DFT results

LAK on r2SCAN geometries run on a-In-Ga-O (cation ratio In:Ga = 2:1), H atom (of a hydroxyl; nearest O at 0.989 and 1.83 Å; its O has In at 2.20 Å (which has 6 O), In at 2.20 Å (7 O), In at 2.48 Å (6 O)) at interstitial H (charge +1; as a hydroxyl; nearest metals In at 2.5 Å, In at 2.6 Å, Ga at 2.6 Å, In at 3.0 Å and In at 3.3 Å) (remark: such values missed their lab check, which had only other elements; a learned potential made the glass) finished: ²H C_Q = 0.226 MHz, EFG tensor asymmetry = 0.03
r2SCAN meta-GGA run on In-Ga-Zn oxide (amorphous, 1:4:1 metal atomic ratio), H atom (of a hydroxyl; nearest O at 0.966 and 2.23 Å; its O has Zn at 2.01 Å (which has 4 O), Ga at 2.01 Å (5 O)) at interstitial H (charge +1; as a hydroxyl; nearest metals Ga at 2.4 Å, Ga at 2.4 Å, Zn at 2.4 Å, Ga at 2.8 Å and Zn at 3.1 Å) (remark: such values missed their lab check, which had only other elements; a learned potential made the glass) finished: ²H C_Q = 0.304 MHz, EFG tensor asymmetry = 0.04
r2SCAN meta-GGA run on amorphous In-Ga oxide (In:Ga = 1:1), H atom (neighbours Ga at 1.67 Å (which has 3 O), In at 1.84 Å (4 O); nearest O at 2.38 and 2.45 Å) at interstitial H (charge -1; as H on metal; nearest metals Ga at 1.7 Å, In at 1.8 Å, Ga at 2.7 Å, In at 3.1 Å and Ga at 3.3 Å) (remark: such values missed their lab check, which had only other elements; a learned potential made the glass; usually not the lowest form at this charge; includes a lasting rearrangement of the glass) finished: ²H C_Q = 0.089 MHz, EFG tensor asymmetry = 0.18
HSE06 on r2SCAN geometries run on amorphous In2O3, H atom (neighbours In at 1.90 Å (which has 5 O), In at 1.96 Å (4 O); nearest O at 2.46 and 2.52 Å) at interstitial H (charge -1; as H on metal; nearest metals In at 1.9 Å, In at 2.0 Å, In at 2.9 Å, In at 3.3 Å and In at 3.4 Å) (remark: such values missed their lab check, which had only other elements; a learned potential made the glass; the structure isn't a minimum in HSE06; usually not the lowest form at this charge) finished: ²H C_Q = 0.039 MHz, EFG tensor asymmetry = 0.59
HSE06 on r2SCAN geometries run on amorphous Ga-Zn oxide (Ga:Zn = 5:1), H atom (neighbours Ga at 1.67 Å (which has 3 O), Ga at 1.73 Å (3 O); nearest O at 2.73 and 2.80 Å) at an O vacancy holding two H (charge +2; as one H on metal and a hydroxyl; the missing O was bonded to 3 Ga; nearest metals Ga at 1.8 Å, Ga at 1.8 Å, Ga at 2.5 Å, Ga at 3.3 Å and Ga at 3.4 Å) (remark: such values missed their lab check, which had only other elements; a learned potential made the glass) finished: ²H C_Q = 0.080 MHz, EFG tensor asymmetry = 0.24
HSE06 on r2SCAN geometries run on In-Ga-Zn oxide (amorphous, 5:1:6 metal atomic ratio), H atom (neighbours Zn at 1.60 Å (which has 3 O), Zn at 1.72 Å (4 O); nearest O at 2.66 and 2.70 Å) at interstitial H (charge -1; as H on metal; nearest metals Zn at 1.6 Å, Zn at 1.7 Å, In at 3.1 Å, In at 3.4 Å and Zn at 3.4 Å) (remark: such values missed their lab check, which had only other elements; a learned potential made the glass; usually not the lowest form at this charge; includes a lasting rearrangement of the glass) finished: ²H C_Q = 0.070 MHz, EFG tensor asymmetry = 0.47
LAK on r2SCAN geometries run on amorphous In-Zn oxide (In:Zn = 1:1), H atom (neighbours In at 1.89 Å (which has 4 O), In at 2.07 Å (6 O); nearest O at 2.52 and 2.53 Å) at an O vacancy holding two H (charge 0; as two H on metals; the missing O was bonded to 2 In and 2 Zn; nearest metals Zn at 2.0 Å, In at 2.1 Å, Zn at 2.5 Å, In at 2.7 Å and In at 3.4 Å) (remark: such values missed their lab check, which had only other elements; a learned potential made the glass; the structure isn't a minimum in HSE06) finished: ²H C_Q = 0.038 MHz, EFG tensor asymmetry = 0.88
r2SCAN meta-GGA run on a-In-Zn-O (cation ratio In:Zn = 1:3), H atom (of a hydroxyl; nearest O at 0.968 and 2.50 Å; its O has Zn at 2.00 Å (which has 4 O), Zn at 2.01 Å (4 O), Zn at 2.07 Å (5 O)) at an O vacancy holding two H (charge +2; as one H on metal and a hydroxyl; the missing O was bonded to 3 In and 1 Zn; nearest metals Zn at 1.7 Å, In at 2.0 Å, In at 2.6 Å, In at 3.0 Å and In at 3.6 Å) (remark: such values missed their lab check, which had only other elements; a learned potential made the glass) finished: ²H C_Q = 0.295 MHz, EFG tensor asymmetry = 0.01